Calculated properties

Within DFT (PBEsol), HTT La2NiO4 is found to have a total magnetic moment per atom of 0.07 μB per atom.
Ag1 Ti2 (space group P63/mmc, hexagonal) was studied in PW91, where its total magnetic moment per atom equals 0.60 μB per atom.
A 2D slab of Cr1 Ge2 Mo1 Te6 was studied in DFT (PBE), where its total magnetic moment per atom equals 0.60 μB per atom.
HfMn6Sn6 (space group P6/mmm) (+0.75% uniaxial strain along [0001]) was studied in DFT (PBEsol), where its total magnetic moment per atom equals 0.99 μB per atom.
Co3 Fe1 Ni3 Pd1 (space group P-4m2, tetragonal) was studied in r²SCAN+rVV10, where its total magnetic moment per atom equals 1.34 μB per atom.
Within DFT-LDA, Co2 Ga1 Sn1 (space group P4/mmm, tetragonal) is found to have a total magnetic moment per atom of 0.36 μB per atom.
NiO (space group R-3m) (+3% biaxial strain in the (11-20) plane) was studied in WC, where its total magnetic moment per atom equals 0.00 μB per atom.
Within PBE+D3(BJ), Mo3 Re1 S6 Se2 (space group P3m1, trigonal) is found to have a total magnetic moment per atom of 0.03 μB per atom.